* Na$_8$TeSeO$_{10}$ (P1, No. 1): GGA-PBE mean distance from Se to its 6 nearest neighbours 1.904 Å
* Mg3ZnSeS3 (Amm2): GGA-PBEsol mean distance from Se to its 6 nearest neighbours 2.642 Å
* Bi$_3$Sb$_3$SeS$_2$Te$_6$ (Cm, No. 8): PBE+D3(BJ) mean distance from Se to its 6 nearest neighbours 3.006 Å, mean distance from S to its 6 nearest neighbours 2.962 Å
* Li$_2$Sb$_2$SeS$_3$ (P1, No. 1): GGA-PBEsol mean distance from Se to its 6 nearest neighbours 2.768 Å
* Pb$_3$Sn$_3$S$_3$Te$_2$Se (Cm, No. 8): GGA-PBEsol mean distance from Se to its 6 nearest neighbours 3.046 Å, mean distance from Te to its 6 nearest neighbours 3.145 Å
* Sn$_3$Ge$_3$SeS$_2$Te$_3$ (Cm, No. 8): GGA-PBEsol mean distance from Se to its 6 nearest neighbours 2.892 Å, mean distance from S to its 6 nearest neighbours 2.842 Å
* Y$_3$SeS$_2$ (Immm, No. 71): GGA-PBEsol mean distance from Se to its 6 nearest neighbours 2.829 Å
* Y3Se2S (Immm): GGA-PBEsol mean distance from Se to its 6 nearest neighbours 2.855 Å